Relaxed structures from a DFT study of Ar on Ta's site at the 1/2⟨111⟩ screw dislocation in Ta (Im-3m)

They can include metastable forms and reference structures, such as a clean host or a free molecule. Learned potentials proposed many of the starting structures, and made any amorphous part.

The defect in the dipole's cell (ArTa404), relaxed in PBEsol with the first 222 atoms held:
405
Lattice="20.1175 -20.9409 1.3583 20.1175 20.9409 -1.3583 0 0 8.5265" pbc="T T T"
Ta 20.804 17.443 -1.094
Ta 11.43 10.471 -0.601
Ta 15.443 8.143 -0.408
Ta 23.48 12.792 -0.355
Ta 19.458 5.823 -0.274
Ta 19.456 10.471 -0.34
Ta 19.46 15.12 -0.248
Ta 6.075 5.815 -0.018
Ta 15.485 -1.178 0.117
Ta 10.098 3.543 0.249
Ta 4.705 -1.177 0.336
Ta 10.095 8.146 0.263
Ta 11.452 -3.509 0.509
Ta 14.115 5.815 0.529
Ta 14.104 10.471 0.475
Ta 26.17 12.791 0.496
Ta 11.443 -8.153 0.598
Ta 18.118 8.146 0.607
Ta 22.138 10.472 0.596
Ta 18.118 12.797 0.62
Ta 8.746 1.156 0.714
Ta 4.737 3.485 0.741
Ta 22.138 15.115 0.682
Ta 18.129 3.491 0.756
Ta 7.401 -5.836 0.891
Ta 14.124 1.143 0.868
Ta 18.154 -1.172 1.024
Ta 8.749 5.826 1.104
Ta 18.168 -5.827 1.238
Ta 3.366 -3.504 1.169
Ta 7.351 -1.213 1.179
Ta 22.187 -12.796 1.279
Ta 18.167 -10.471 1.303
Ta 22.187 -8.145 1.292
Ta 14.141 -3.52 1.258
Ta 26.201 -10.47 1.424
Ta 14.135 -8.151 1.41
Ta 12.771 8.145 1.365
Ta 3.385 1.16 1.489
Ta 12.771 3.489 1.484
Ta 16.779 10.472 1.513
Ta 10.095 -5.832 1.634
Ta 10.096 -1.192 1.639
Ta 16.785 5.818 1.579
Ta 20.797 8.15 1.568
Ta 20.796 12.794 1.581
Ta 24.825 15.109 1.56
Ta 20.804 17.443 1.748
Ta 16.803 1.158 1.829
Ta 7.421 3.49 1.853
Ta 6.049 -3.521 2.023
Ta 20.845 -15.119 2.147
Ta 16.823 -3.507 2.117
Ta 12.84 -1.213 2.105
Ta 20.849 -10.471 2.239
Ta 20.847 -5.822 2.173
Ta 11.442 5.825 2.249
Ta 11.43 10.471 2.241
Ta 24.862 -12.799 2.291
Ta 16.826 -8.151 2.261
Ta 2.035 -1.172 2.281
Ta 12.789 -5.837 2.379
Ta 6.066 1.143 2.444
Ta 15.443 8.143 2.435
Ta 28.875 -10.47 2.5
Ta 19.456 10.471 2.502
Ta 23.48 12.792 2.488
Ta 11.444 1.152 2.59
Ta 15.453 3.483 2.594
Ta 19.458 5.823 2.568
Ta 19.46 15.12 2.594
Ta 8.746 -8.153 2.663
Ta 8.739 -3.509 2.764
Ta 6.075 5.815 2.825
Ta 19.502 -3.498 3.03
Ta 15.485 -1.178 2.959
Ta 23.519 -15.124 3.134
Ta 10.098 3.543 3.091
Ta 10.095 8.146 3.105
Ta 19.509 -12.793 3.16
Ta 23.526 -10.471 3.228
Ta 19.508 -8.149 3.173
Ta 15.482 -5.833 3.197
Ta 4.705 -1.177 3.178
Ta 14.104 10.471 3.317
Ta 26.17 12.791 3.339
Ta 27.534 -12.796 3.361
Ta 11.443 -8.153 3.44
Ta 11.452 -3.509 3.352
Ta 14.115 5.815 3.371
Ta 18.118 8.146 3.449
Ta 22.138 10.472 3.438
Ta 18.118 12.796 3.462
Ta 22.138 15.115 3.524
Ta 8.746 1.156 3.556
Ta 4.737 3.485 3.583
Ta 18.129 3.491 3.598
Ta 7.401 -5.836 3.733
Ta 14.124 1.143 3.71
Ta 22.175 -17.45 3.944
Ta 18.154 -1.172 3.866
Ta 8.749 5.826 3.946
Ta 3.366 -3.504 4.011
Ta 7.351 -1.213 4.021
Ta 22.187 -12.796 4.121
Ta 18.167 -10.471 4.145
Ta 22.187 -8.145 4.134
Ta 18.168 -5.827 4.08
Ta 14.141 -3.52 4.1
Ta 12.771 8.145 4.207
Ta 26.201 -10.47 4.266
Ta 14.135 -8.151 4.252
Ta 3.385 1.16 4.331
Ta 12.771 3.489 4.326
Ta 16.785 5.818 4.422
Ta 20.797 8.15 4.41
Ta 16.779 10.472 4.355
Ta 20.796 12.794 4.423
Ta 24.825 15.109 4.402
Ta 10.095 -5.832 4.476
Ta 10.096 -1.192 4.481
Ta 20.804 17.443 4.59
Ta 16.803 1.158 4.671
Ta 7.421 3.49 4.695
Ta 6.049 -3.521 4.865
Ta 12.84 -1.213 4.947
Ta 20.845 -15.119 4.989
Ta 20.846 -5.822 5.015
Ta 16.823 -3.507 4.959
Ta 24.862 -12.799 5.134
Ta 20.849 -10.471 5.081
Ta 16.826 -8.151 5.103
Ta 2.035 -1.172 5.123
Ta 11.441 5.825 5.091
Ta 11.43 10.471 5.083
Ta 12.789 -5.837 5.221
Ta 28.875 -10.47 5.342
Ta 6.066 1.143 5.286
Ta 15.443 8.143 5.277
Ta 19.456 10.471 5.344
Ta 23.48 12.792 5.33
Ta 11.444 1.152 5.432
Ta 15.453 3.483 5.436
Ta 19.458 5.823 5.41
Ta 19.46 15.12 5.436
Ta 8.746 -8.153 5.505
Ta 8.739 -3.509 5.606
Ta 6.075 5.815 5.667
Ta 15.485 -1.178 5.801
Ta 19.502 -3.498 5.872
Ta 10.098 3.543 5.934
Ta 10.094 8.146 5.947
Ta 23.519 -15.124 5.976
Ta 19.509 -12.793 6.002
Ta 19.508 -8.149 6.015
Ta 15.482 -5.833 6.039
Ta 4.705 -1.177 6.02
Ta 23.526 -10.471 6.07
Ta 27.534 -12.796 6.204
Ta 11.452 -3.509 6.194
Ta 14.115 5.815 6.213
Ta 14.104 10.471 6.159
Ta 26.17 12.791 6.181
Ta 11.443 -8.153 6.282
Ta 18.118 8.146 6.291
Ta 22.138 10.472 6.28
Ta 18.118 12.796 6.304
Ta 8.746 1.156 6.398
Ta 4.736 3.485 6.425
Ta 18.129 3.491 6.441
Ta 22.138 15.115 6.365
Ta 7.401 -5.836 6.575
Ta 14.124 1.143 6.553
Ta 18.154 -1.172 6.708
Ta 22.175 -17.45 6.786
Ta 8.749 5.826 6.788
Ta 18.168 -5.827 6.922
Ta 3.366 -3.504 6.854
Ta 14.141 -3.52 6.942
Ta 7.351 -1.213 6.863
Ta 22.187 -12.796 6.963
Ta 18.167 -10.471 6.987
Ta 22.187 -8.145 6.976
Ta 12.771 8.145 7.049
Ta 26.201 -10.47 7.108
Ta 14.135 -8.151 7.094
Ta 3.385 1.16 7.173
Ta 12.771 3.489 7.168
Ta 16.779 10.472 7.197
Ta 24.825 15.109 7.244
Ta 10.095 -5.832 7.318
Ta 10.096 -1.192 7.323
Ta 16.785 5.818 7.263
Ta 20.797 8.15 7.252
Ta 20.796 12.794 7.264
Ta 16.803 1.158 7.513
Ta 7.421 3.49 7.536
Ta 6.049 -3.521 7.707
Ta 20.845 -15.119 7.831
Ta 16.823 -3.507 7.802
Ta 12.839 -1.213 7.789
Ta 20.849 -10.471 7.924
Ta 16.826 -8.151 7.946
Ta 20.847 -5.822 7.858
Ta 11.442 5.825 7.933
Ta 24.862 -12.799 7.976
Ta 2.035 -1.172 7.965
Ta 12.789 -5.837 8.063
Ta 6.066 1.143 8.128
Ta 28.875 -10.47 8.185
Ta 8.746 -8.153 8.347
Ta 11.444 1.152 8.274
Ta 15.453 3.483 8.277
Ta 8.739 -3.509 8.448
Ta 19.502 -3.498 8.715
Ta 23.519 -15.124 8.819
Ta 19.508 -12.793 8.845
Ta 23.526 -10.471 8.913
Ta 19.508 -8.149 8.858
Ta 15.482 -5.833 8.882
Ta 27.534 -12.796 9.046
Ta 22.175 -17.45 9.629
Ta 27.518 10.472 -0.527
Ta 23.48 8.152 -0.356
Ta 15.443 12.799 -0.399
Ta 23.476 3.508 -0.191
Ta 34.273 3.525 -0.166
Ta 19.477 1.163 -0.059
Ta 19.475 19.778 -0.02
Ta 23.506 -1.161 0.104
Ar 30.201 0.86 0.268
Ta 30.211 5.81 0.268
Ta 27.53 -3.488 0.434
Ta 36.918 -1.163 0.374
Ta 27.535 -8.146 0.537
Ta 26.171 8.156 0.497
Ta 32.966 1.255 0.605
Ta 26.149 3.524 0.683
Ta 22.134 5.83 0.67
Ta 31.555 -5.827 0.791
Ta 18.126 17.452 0.782
Ta 22.148 1.17 0.9
Ta 32.908 5.844 0.98
Ta 35.567 -3.483 1.129
Ta 31.571 -1.21 1.095
Ta 26.183 -1.138 1.099
Ta 18.171 -15.113 1.208
Ta 22.175 -3.492 1.157
Ta 28.864 8.156 1.304
Ta 14.135 -12.786 1.394
Ta 26.191 -5.816 1.377
Ta 28.827 3.513 1.437
Ta 12.771 12.794 1.374
Ta 35.599 1.186 1.515
Ta 24.823 10.473 1.483
Ta 10.094 -10.466 1.628
Ta 30.211 -8.146 1.636
Ta 30.221 -3.531 1.649
Ta 24.815 5.839 1.563
Ta 16.787 15.122 1.598
Ta 20.801 3.499 1.721
Ta 24.807 1.184 1.819
Ta 20.829 -19.778 1.902
Ta 34.231 -5.817 1.906
Ta 20.828 -1.166 1.976
Ta 31.577 3.554 1.982
Ta 16.828 -17.435 2.062
Ta 31.557 8.152 2.074
Ta 16.825 -12.791 2.247
Ta 24.843 -3.484 2.169
Ta 34.212 -1.142 2.205
Ta 24.862 -8.143 2.312
Ta 28.798 -1.234 2.314
Ta 27.514 10.474 2.315
Ta 12.787 -10.47 2.427
Ta 38.262 1.169 2.437
Ta 27.506 5.842 2.383
Ta 15.444 12.797 2.444
Ta 28.868 -5.824 2.494
Ta 23.478 8.155 2.486
Ta 23.473 3.509 2.652
Ta 34.264 3.526 2.679
Ta 19.478 1.163 2.785
Ta 27.4 1.192 2.763
Ta 19.477 19.777 2.819
Ta 32.89 -3.499 2.857
Ta 23.499 -1.157 2.947
Ta 19.502 -17.445 2.984
Ta 30.135 1.239 3.137
Ta 30.194 5.839 3.108
Ta 15.484 -15.103 3.162
Ta 23.519 -5.817 3.168
Ta 36.904 -1.161 3.215
Ta 15.48 -10.47 3.259
Ta 27.517 -3.505 3.292
Ta 26.171 8.153 3.342
Ta 27.536 -8.145 3.379
Ta 32.911 1.228 3.432
Ta 26.146 3.54 3.533
Ta 22.136 5.829 3.513
Ta 31.554 -5.829 3.634
Ta 18.132 17.452 3.625
Ta 22.15 1.172 3.743
Ta 32.907 5.849 3.836
Ta 31.526 -1.158 3.894
Ta 18.168 -15.114 4.048
Ta 22.175 -3.489 3.999
Ta 35.576 -3.49 3.966
Ta 26.178 -1.157 3.959
Ta 28.865 8.16 4.148
Ta 14.136 -12.784 4.236
Ta 26.19 -5.816 4.222
Ta 12.77 12.796 4.218
Ta 35.596 1.178 4.348
Ta 28.843 3.521 4.257
Ta 24.825 10.472 4.324
Ta 24.817 5.838 4.407
Ta 16.788 15.124 4.442
Ta 10.093 -10.47 4.469
Ta 30.211 -8.148 4.478
Ta 30.209 -3.529 4.492
Ta 20.8 3.499 4.564
Ta 20.828 -19.779 4.742
Ta 34.233 -5.817 4.747
Ta 24.826 1.178 4.68
Ta 20.829 -1.165 4.819
Ta 31.577 3.519 4.8
Ta 16.825 -17.436 4.906
Ta 31.559 8.159 4.917
Ta 24.846 -3.489 5.019
Ta 34.243 -1.157 5.046
Ta 16.828 -12.787 5.089
Ta 28.892 -1.151 5.102
Ta 24.861 -8.145 5.154
Ta 27.514 5.85 5.222
Ta 27.516 10.476 5.157
Ta 12.79 -10.466 5.269
Ta 28.867 -5.829 5.335
Ta 38.273 1.17 5.275
Ta 23.477 8.155 5.329
Ta 15.444 12.798 5.286
Ta 23.479 3.507 5.491
Ta 34.277 3.54 5.511
Ta 19.478 1.162 5.628
Ta 27.512 1.227 5.608
Ta 32.905 -3.508 5.69
Ta 19.478 19.775 5.662
Ta 19.504 -17.443 5.825
Ta 23.519 -1.16 5.79
Ta 30.278 1.235 5.929
Ta 15.488 -15.104 6.002
Ta 23.519 -5.819 6.013
Ta 30.227 5.839 5.953
Ta 15.481 -10.47 6.101
Ta 27.532 -3.498 6.126
Ta 36.923 -1.159 6.057
Ta 27.534 -8.146 6.223
Ta 26.17 8.158 6.183
Ta 33.02 1.192 6.277
Ta 26.158 3.524 6.365
Ta 22.137 5.829 6.356
Ta 31.554 -5.826 6.475
Ta 18.133 17.448 6.467
Ta 22.16 1.17 6.581
Ta 31.623 -1.243 6.686
Ta 32.915 5.839 6.674
Ta 22.181 -3.489 6.842
Ta 35.581 -3.486 6.817
Ta 26.21 -1.141 6.801
Ta 18.169 -15.114 6.891
Ta 28.866 8.152 6.99
Ta 14.135 -12.789 7.077
Ta 26.192 -5.816 7.064
Ta 28.841 3.557 7.075
Ta 12.771 12.795 7.059
Ta 35.614 1.182 7.21
Ta 24.821 5.839 7.247
Ta 24.826 10.471 7.167
Ta 10.095 -10.47 7.314
Ta 30.212 -8.146 7.32
Ta 30.198 -3.532 7.335
Ta 16.789 15.124 7.283
Ta 20.803 3.497 7.405
Ta 24.822 1.185 7.513
Ta 20.828 -19.779 7.584
Ta 34.232 -5.817 7.592
Ta 31.59 3.508 7.621
Ta 16.831 -17.435 7.745
Ta 20.831 -1.164 7.658
Ta 31.558 8.155 7.76
Ta 16.827 -12.788 7.931
Ta 24.856 -3.481 7.857
Ta 28.855 -1.199 7.894
Ta 34.239 -1.142 7.907
Ta 24.863 -8.143 7.997
Ta 12.792 -10.468 8.112
Ta 38.274 1.169 8.118
Ta 27.513 5.845 8.077
Ta 28.867 -5.826 8.178
Ta 27.454 1.253 8.433
Ta 32.894 -3.493 8.549
Ta 19.504 -17.442 8.667
Ta 15.488 -15.102 8.847
Ta 15.482 -10.468 8.943
Ta 23.518 -5.817 8.854

The defect in the dipole's cell (ArTa404), relaxed in PBEsol with the first 222 atoms held:
405
Lattice="20.1175 -20.9409 1.3583 20.1175 20.9409 -1.3583 0 0 8.5265" pbc="T T T"
Ta 20.804 17.443 -1.094
Ta 27.516 10.471 -0.531
Ta 15.443 8.143 -0.408
Ta 23.48 12.792 -0.355
Ta 19.458 5.823 -0.274
Ta 19.456 10.471 -0.34
Ta 19.46 15.12 -0.248
Ta 6.075 5.815 -0.018
Ta 15.485 -1.178 0.117
Ta 10.098 3.543 0.249
Ta 4.705 -1.177 0.336
Ta 10.095 8.146 0.263
Ta 11.452 -3.509 0.509
Ta 14.115 5.815 0.529
Ta 26.17 12.791 0.496
Ta 11.443 -8.153 0.598
Ta 18.118 8.146 0.607
Ta 22.138 10.472 0.596
Ta 18.118 12.797 0.62
Ta 8.746 1.156 0.714
Ta 4.737 3.485 0.741
Ta 22.138 15.115 0.682
Ta 18.129 3.491 0.756
Ta 7.401 -5.836 0.891
Ta 14.124 1.143 0.868
Ta 8.749 5.826 1.104
Ta 18.167 -15.114 1.217
Ta 18.168 -5.827 1.238
Ta 3.366 -3.504 1.169
Ta 7.351 -1.213 1.179
Ta 22.187 -12.796 1.279
Ta 18.167 -10.471 1.303
Ta 14.141 -3.52 1.258
Ta 14.135 -8.151 1.41
Ta 12.771 8.145 1.365
Ta 3.385 1.16 1.489
Ta 12.771 3.489 1.484
Ta 16.779 10.472 1.513
Ta 24.824 10.471 1.48
Ta 10.094 -10.47 1.628
Ta 10.095 -5.832 1.634
Ta 10.096 -1.192 1.639
Ta 16.785 5.818 1.579
Ta 20.797 8.15 1.568
Ta 20.796 12.794 1.581
Ta 24.825 15.109 1.56
Ta 20.804 17.443 1.748
Ta 16.803 1.158 1.829
Ta 20.829 -19.777 1.908
Ta 7.421 3.49 1.853
Ta 6.049 -3.521 2.023
Ta 20.845 -15.119 2.147
Ta 16.823 -3.507 2.117
Ta 12.84 -1.213 2.105
Ta 20.849 -10.471 2.239
Ta 11.442 5.825 2.249
Ta 16.825 -12.791 2.253
Ta 24.862 -12.799 2.291
Ta 16.826 -8.151 2.261
Ta 2.035 -1.172 2.281
Ta 27.516 10.471 2.311
Ta 12.789 -10.47 2.43
Ta 12.789 -5.837 2.379
Ta 6.066 1.143 2.444
Ta 15.443 8.143 2.435
Ta 19.456 10.471 2.502
Ta 23.48 12.792 2.488
Ta 11.444 1.152 2.59
Ta 15.453 3.483 2.594
Ta 19.458 5.823 2.568
Ta 19.46 15.12 2.594
Ta 8.746 -8.153 2.663
Ta 8.739 -3.509 2.764
Ta 6.075 5.815 2.825
Ta 19.501 -17.442 2.993
Ta 15.485 -1.178 2.959
Ta 23.519 -15.124 3.134
Ta 10.098 3.543 3.091
Ta 10.095 8.146 3.105
Ta 19.509 -12.793 3.16
Ta 19.508 -8.149 3.173
Ta 15.482 -5.833 3.197
Ta 4.705 -1.177 3.178
Ta 15.481 -10.47 3.261
Ta 26.17 12.791 3.339
Ta 27.534 -12.796 3.361
Ta 11.443 -8.153 3.44
Ta 11.452 -3.509 3.352
Ta 14.115 5.815 3.371
Ta 18.118 8.146 3.449
Ta 22.138 10.472 3.438
Ta 18.118 12.796 3.462
Ta 22.138 15.115 3.524
Ta 8.746 1.156 3.556
Ta 4.737 3.485 3.583
Ta 18.129 3.491 3.598
Ta 7.401 -5.836 3.733
Ta 14.124 1.143 3.71
Ta 22.175 -17.45 3.944
Ta 8.749 5.826 3.946
Ta 3.366 -3.504 4.011
Ta 7.351 -1.213 4.021
Ta 18.167 -15.114 4.059
Ta 22.187 -12.796 4.121
Ta 18.167 -10.471 4.145
Ta 18.168 -5.827 4.08
Ta 14.141 -3.52 4.1
Ta 12.771 8.145 4.207
Ta 14.135 -8.151 4.252
Ta 3.385 1.16 4.331
Ta 12.771 3.489 4.326
Ta 24.824 10.471 4.322
Ta 16.785 5.818 4.422
Ta 20.797 8.15 4.41
Ta 16.779 10.472 4.355
Ta 20.796 12.794 4.423
Ta 24.825 15.109 4.402
Ta 10.094 -10.47 4.47
Ta 10.095 -5.832 4.476
Ta 10.096 -1.192 4.481
Ta 20.804 17.443 4.59
Ta 16.803 1.158 4.671
Ta 7.421 3.49 4.695
Ta 20.829 -19.777 4.751
Ta 6.049 -3.521 4.865
Ta 12.84 -1.213 4.947
Ta 20.845 -15.119 4.989
Ta 16.823 -3.507 4.959
Ta 16.824 -12.791 5.095
Ta 24.862 -12.799 5.134
Ta 20.849 -10.471 5.081
Ta 16.826 -8.151 5.103
Ta 2.035 -1.172 5.123
Ta 11.441 5.825 5.091
Ta 12.789 -5.837 5.221
Ta 27.516 10.471 5.153
Ta 12.789 -10.47 5.272
Ta 6.066 1.143 5.286
Ta 15.443 8.143 5.277
Ta 19.456 10.471 5.344
Ta 23.48 12.792 5.33
Ta 11.444 1.152 5.432
Ta 15.453 3.483 5.436
Ta 19.458 5.823 5.41
Ta 19.46 15.12 5.436
Ta 8.746 -8.153 5.505
Ta 8.739 -3.509 5.606
Ta 6.075 5.815 5.667
Ta 19.501 -17.442 5.835
Ta 15.485 -1.178 5.801
Ta 10.098 3.543 5.934
Ta 10.094 8.146 5.947
Ta 23.519 -15.124 5.976
Ta 19.509 -12.793 6.002
Ta 19.508 -8.149 6.015
Ta 15.482 -5.833 6.039
Ta 4.705 -1.177 6.02
Ta 15.481 -10.47 6.103
Ta 27.534 -12.796 6.204
Ta 11.452 -3.509 6.194
Ta 14.115 5.815 6.213
Ta 26.17 12.791 6.181
Ta 11.443 -8.153 6.282
Ta 18.118 8.146 6.291
Ta 22.138 10.472 6.28
Ta 18.118 12.796 6.304
Ta 8.746 1.156 6.398
Ta 4.736 3.485 6.425
Ta 18.129 3.491 6.441
Ta 22.138 15.115 6.365
Ta 7.401 -5.836 6.575
Ta 14.124 1.143 6.553
Ta 22.175 -17.45 6.786
Ta 8.749 5.826 6.788
Ta 18.167 -15.114 6.901
Ta 18.168 -5.827 6.922
Ta 3.366 -3.504 6.854
Ta 14.141 -3.52 6.942
Ta 7.351 -1.213 6.863
Ta 22.187 -12.796 6.963
Ta 18.167 -10.471 6.987
Ta 12.771 8.145 7.049
Ta 14.135 -8.151 7.094
Ta 3.385 1.16 7.173
Ta 12.771 3.489 7.168
Ta 16.779 10.472 7.197
Ta 24.824 10.471 7.163
Ta 24.825 15.109 7.244
Ta 10.094 -10.47 7.313
Ta 10.095 -5.832 7.318
Ta 10.096 -1.192 7.323
Ta 16.785 5.818 7.263
Ta 20.797 8.15 7.252
Ta 20.796 12.794 7.264
Ta 16.803 1.158 7.513
Ta 7.421 3.49 7.536
Ta 20.829 -19.777 7.593
Ta 6.049 -3.521 7.707
Ta 20.845 -15.119 7.831
Ta 16.823 -3.507 7.802
Ta 12.839 -1.213 7.789
Ta 16.824 -12.791 7.938
Ta 20.849 -10.471 7.924
Ta 16.826 -8.151 7.946
Ta 11.442 5.825 7.933
Ta 24.862 -12.799 7.976
Ta 2.035 -1.172 7.965
Ta 12.789 -10.47 8.114
Ta 12.789 -5.837 8.063
Ta 6.066 1.143 8.128
Ta 8.746 -8.153 8.347
Ta 11.444 1.152 8.274
Ta 15.453 3.483 8.277
Ta 8.739 -3.509 8.448
Ta 19.501 -17.442 8.678
Ta 23.519 -15.124 8.819
Ta 19.508 -12.793 8.845
Ta 15.481 -10.47 8.946
Ta 19.508 -8.149 8.858
Ta 15.482 -5.833 8.882
Ta 27.534 -12.796 9.046
Ta 22.175 -17.45 9.629
Ta 11.432 10.469 -0.592
Ta 23.481 8.151 -0.37
Ta 15.445 12.8 -0.382
Ta 19.476 1.165 -0.071
Ta 34.26 3.521 -0.127
Ta 19.477 19.778 -0.004
Ta 30.254 1.228 0.175
Ta 30.211 5.83 0.237
Ta 36.922 -1.159 0.418
Ta 27.544 -3.506 0.454
Ta 26.171 8.15 0.479
Ta 14.105 10.474 0.482
Ta 27.533 -8.155 0.552
Ta 26.159 3.516 0.595
Ta 32.941 1.22 0.718
Ta 22.14 5.829 0.652
Ta 31.559 -5.84 0.83
Ta 18.131 17.451 0.804
Ta 22.145 1.172 0.858
Ta 18.154 -1.173 1.021
Ta 26.136 -1.154 1.042
Ta 32.907 5.839 0.997
Ta 22.179 -3.49 1.14
Ta 35.575 -3.492 1.182
Ta 22.186 -8.148 1.295
Ta 28.868 3.485 1.298
Ta 28.865 8.15 1.285
Ta 14.136 -12.789 1.396
Ta 26.199 -10.474 1.432
Ta 26.193 -5.826 1.388
Ta 31.665 -1.162 1.367
Ta 12.773 12.797 1.405
Ta 24.831 5.827 1.522
Ta 35.6 1.182 1.565
Ta 16.786 15.124 1.621
Ta 30.214 -8.154 1.662
Ta 24.815 1.183 1.743
Ta 20.802 3.5 1.701
Ta 30.26 -3.59 1.771
Ta 31.574 3.52 1.944
Ta 34.231 -5.816 1.952
Ta 20.824 -1.165 1.956
Ta 16.824 -17.435 2.088
Ta 24.857 -3.498 2.146
Ta 31.561 8.157 2.069
Ta 20.848 -5.822 2.172
Ta 28.862 -1.237 2.197
Ta 24.861 -8.142 2.317
Ta 34.266 -1.148 2.338
Ta 27.528 5.824 2.325
Ta 11.433 10.469 2.251
Ta 28.876 -10.473 2.51
Ta 28.857 -5.851 2.539
Ta 27.477 1.17 2.51
Ta 38.272 1.175 2.463
Ta 23.482 8.15 2.471
Ta 15.444 12.8 2.461
Ta 23.48 3.509 2.6
Ta 34.263 3.522 2.717
Ta 19.472 1.165 2.77
Ta 19.479 19.778 2.838
Ta 23.491 -1.162 2.898
Ta 19.499 -3.5 3.028
Ta 32.899 -3.483 2.978
Ta 30.233 1.168 2.97
Ta 30.213 5.842 3.074
Ta 15.483 -15.106 3.176
Ta 23.526 -10.471 3.23
Ta 23.515 -5.818 3.166
Ta 27.53 -3.502 3.276
Ta 36.925 -1.159 3.263
Ta 26.171 8.153 3.318
Ta 14.105 10.474 3.325
Ta 27.534 -8.153 3.396
Ta 26.168 3.516 3.429
Ta 22.137 5.83 3.493
Ta 32.945 1.208 3.562
Ta 18.132 17.451 3.649
Ta 31.554 -5.82 3.691
Ta 22.145 1.177 3.698
Ta 32.906 5.84 3.839
Ta 18.154 -1.172 3.864
Ta 26.17 -1.14 3.857
Ta 22.172 -3.494 3.983
Ta 35.578 -3.486 4.033
Ta 22.185 -8.148 4.137
Ta 28.866 3.519 4.139
Ta 28.862 8.155 4.128
Ta 14.136 -12.787 4.239
Ta 26.182 -5.823 4.227
Ta 31.546 -1.123 4.153
Ta 12.77 12.806 4.242
Ta 26.199 -10.475 4.274
Ta 35.605 1.182 4.406
Ta 24.825 5.835 4.359
Ta 30.213 -8.148 4.501
Ta 20.802 3.501 4.544
Ta 16.782 15.128 4.464
Ta 30.173 -3.51 4.616
Ta 24.796 1.186 4.576
Ta 34.223 -5.798 4.794
Ta 20.829 -1.164 4.797
Ta 31.574 3.535 4.779
Ta 16.826 -17.434 4.93
Ta 31.56 8.156 4.913
Ta 20.847 -5.82 5.017
Ta 24.838 -3.472 4.991
Ta 28.791 -1.118 4.991
Ta 11.433 10.472 5.092
Ta 24.858 -8.147 5.158
Ta 34.251 -1.141 5.172
Ta 27.516 5.84 5.167
Ta 38.273 1.174 5.307
Ta 23.483 8.15 5.314
Ta 15.442 12.801 5.301
Ta 28.876 -10.472 5.353
Ta 28.865 -5.835 5.372
Ta 27.452 1.281 5.353
Ta 23.477 3.513 5.439
Ta 19.473 1.165 5.612
Ta 34.26 3.518 5.557
Ta 23.494 -1.149 5.737
Ta 19.477 19.778 5.681
Ta 32.868 -3.464 5.819
Ta 30.256 1.289 5.76
Ta 19.499 -3.498 5.87
Ta 30.207 5.843 5.925
Ta 15.483 -15.108 6.02
Ta 23.521 -5.815 6.009
Ta 23.525 -10.47 6.073
Ta 27.497 -3.526 6.093
Ta 36.922 -1.158 6.105
Ta 27.531 -8.151 6.237
Ta 26.172 8.153 6.162
Ta 14.105 10.472 6.165
Ta 26.155 3.53 6.289
Ta 22.137 5.83 6.335
Ta 32.951 1.197 6.405
Ta 31.549 -5.827 6.523
Ta 22.142 1.177 6.543
Ta 18.132 17.449 6.49
Ta 18.152 -1.172 6.705
Ta 26.171 -1.125 6.68
Ta 32.907 5.84 6.683
Ta 22.176 -3.492 6.826
Ta 35.566 -3.481 6.871
Ta 31.602 -1.134 6.946
Ta 22.186 -8.144 6.98
Ta 28.854 3.505 7
Ta 28.865 8.158 6.97
Ta 14.136 -12.788 7.081
Ta 26.201 -10.471 7.115
Ta 26.187 -5.825 7.082
Ta 12.775 12.796 7.088
Ta 35.602 1.18 7.249
Ta 24.825 5.837 7.203
Ta 30.213 -8.151 7.345
Ta 16.789 15.124 7.305
Ta 30.176 -3.575 7.438
Ta 24.81 1.189 7.426
Ta 20.8 3.503 7.386
Ta 34.232 -5.809 7.635
Ta 20.826 -1.165 7.642
Ta 31.565 3.518 7.638
Ta 16.823 -17.434 7.772
Ta 24.872 -3.474 7.833
Ta 31.559 8.157 7.754
Ta 20.844 -5.823 7.858
Ar 29.141 -0.984 7.859
Ta 24.858 -8.145 7.998
Ta 34.242 -1.147 8.005
Ta 27.522 5.837 8.011
Ta 38.273 1.174 8.148
Ta 28.877 -10.474 8.194
Ta 28.867 -5.84 8.217
Ta 27.424 1.203 8.209
Ta 23.478 3.511 8.283
Ta 32.878 -3.487 8.644
Ta 23.495 -1.159 8.569
Ta 19.502 -3.501 8.712
Ta 23.518 -5.817 8.849
Ta 15.483 -15.107 8.862
Ta 23.525 -10.473 8.916
